First-principles data

* interstitial H at the coincidence interface of NiAl(110) with bcc Ta(110), one solute atom per 0.70 nm², matched at 2:3 surface cells, rotated by 0°, Ta strained by 0.1% and 0.1%: r2SCAN (remark: not checked against measurements; an idealized interface, with no sites tried inside the Ta; the conductor would break within itself first) free-surface segregation energy from an interstitial site in bulk NiAl (negative if bound) (solute on the NiAl fracture surface) -1.19 eV
* interstitial B at the coincidence interface of NiAl(110) with Ta-terminated WC-type TaN(0001), one solute atom per 1.51 nm², matched at 13:20 surface cells, rotated by 16.1°, TaN strained by 1.5% and -0.6%: r2SCAN (remark: not checked against measurements; an idealized interface, with no sites tried inside the TaN; the host has moments that may be an artifact; the conductor would break within itself first) free-surface segregation energy from an interstitial site in bulk NiAl (negative if bound) (solute on the NiAl fracture surface) -2.33 eV